DFT results

crystal & symmetry & system & measured & functional & remark & result \\
\hline
Cd$_{4}$SeTe$_{3}$ & Pm, No. 6 & substitutional indium impurity at the cadmium site (InCd) (site 2 of 4), 1 in every 16 substituted & - & PET-OMAD-S (machine-learned potential) & - & substitution energy E$_{sub}$ 0.42 eV \\
BaSrAl$_{8}$ & C2/m, No. 12 & neutral aluminum vacancy defect (VAl) (site 3 of 3), 30-atom simulation cell & - & DFT (PBE) & - & average nearest-neighbor outward relaxation at the defect site -0.120 angstrom; largest displacement magnitude among host-lattice atoms 0.226 angstrom \\
Sc2Ta2GaAs & F222 & (110) surface, 4.5 Å film & - & DFT (PBE) & - & workfunction 3.83 eV \\
α-TiBr$_{3}$ & - & - & - & hybrid DFT (HSE06) & - & net spin moment 0.25 Bohr magnetons per atom \\
SrCaPd$_{2}$In & Cc, No. 9 & - & - & BLYP & - & calculated bandgap 0.00 eV \\
(1 0 0)-oriented Ta$_{4}$NbC$_{5}$ surface & C2/m, No. 12 & 18.3 Å thick film & - & DFT (PBE) & - & density of states within about 0.2 eV of the Fermi energy 0.306 states/eV per atom \\
(0 1 0)-oriented TiMoSi$_{2}$ surface & P2$_{1}$/m, No. 11 & 9.9 Å thick film & - & vdW-DF-cx & - & density of states within about 0.2 eV of the Fermi energy 0.666 states/eV per atom \\
ScGaO$_{3}$ & C2/m, No. 12 & - & - & SevenNet-0 (machine-learned potential) & - & average volume per atom 12.2 Å³/atom \\
SnSi$_{5}$ & P31m, No. 157 & - & - & DFT (PBE) & - & lattice parameter a 6.898 angstrom; c lattice constant 6.591 angstrom \\
Mg2H2O3 & P-3m1 & neutral H vacancy, 28-atom cell & - & r2SCAN+D3(BJ) & - & net μ$_{spin}$ per cell 0.999 μB; maximum local spin moment 0.628 μB \\
CoCu & - & (11-20) film, about 7 Å thick, with Ru for the outermost Co & - & DFT (PBE) & - & density of states within about 0.2 eV of the Fermi energy 0.968 states/eV per atom; spin polarisation of the electronic states near the Fermi level -39.69 %; maximum local spin moment 1.719 μB \\
HfSn$_{2}$S$_{5}$Se & P3m1, No. 156 & neutral hafnium interstitial (Hf$_{i}$), 36-atom simulation cell & - & r2SCAN+D3(BJ) & doubtful & net μ$_{spin}$ per cell 0.444 μB; maximum local spin moment 0.058 μB \\
β-Ge$_{3}$N$_{4}$ & P6$_{3}$/m, No. 176 & neutral nitrogen interstitial (N$_{i}$), 28-atom simulation cell & - & TPSS & - & net μ$_{spin}$ per cell 1 μB; maximum local spin moment 0.323 μB \\
(1 1 1)-oriented Cu$_{2}$O surface & Pn$\bar{3}$m, No. 224 & 4.9 Å thick film & bulk Cu2O (cuprite, Pn-3m): band gap = 2.1 eV & DFT (LDA) & - & calculated bandgap 0.82 eV \\
alpha-Sn & Fd$\bar{3}$m, No. 227 & neutral copper interstitial (Cu$_{i}$), 32-atom supercell, elemental reference states & - & DFT (PBEsol) & doubtful & defect formation enthalpy ΔH$_{f}$ 1.27 eV \\
(1 1 0)-oriented Si$_{2}$N$_{2}$O surface & Cmc2$_{1}$, No. 36 & 14.2 Å thick film & - & PBE+D2 & doubtful: it includes the strain energy of another functional's geometry & specific surface energy 1.96 J/m^2 \\